According to r2SCAN meta-GGA, AlNi₂ (space group P2/m) has an energy of formation of -0.5 eV per atom. At the r2SCAN meta-GGA level, BeRuTi (space group Pnma) (no spin) shows an energy of formation of -0.4 eV per atom. At the r2SCAN meta-GGA level, Al₃CoRe₅ (space group Fmm2) shows a volume of 14 Å³ per atom. According to GGA-PBE, perovskite VKF₃ has a net moment of 0.0 μB per atom. According to rev-vdW-DF2, TlBr (space group R3m) has a density of 5.80 g/cm³. Measurements on TlBr (B2, Pm-3m) find a density of 7.557 g/cm³. At the derived from the RPA on formation and cohesion (on PBEsol's orbitals) level, fergusonite LaNbO4 (space group C2/c) shows a formation energy per O atom by the RPA of -4.90 eV. According to r2SCAN meta-GGA, BeCu₂SiSe₄ (space group Pc) has a net moment of 0.0 μB per atom. At the r2SCAN+rVV10 level, CsBeVO4 (space group P63) shows a bulk modulus of 51 GPa.